orthorhombic Ga$_{2}$BaSe$_{4}$ in Cccm / an estimate of Ce³⁺'s light (r2SCAN+U ΔSCF and a learned potential's force constants) / Ce(III) luminescence Stokes shift (est.): 0.08 eV / est. emission FWHM per band (Ce³⁺ doublet, 300 K): 107 meV
triclinic VS$_{2}$I$_{2}$ in P$\bar{1}$ / r2SCAN+D4 / enthalpy of formation: -0.60 eV atom⁻¹